Simulation summary

With r2SCAN, we obtain for In₂AlGa₃As₄Sb₂ in Cm a formation enthalpy of -0.3 eV per atom.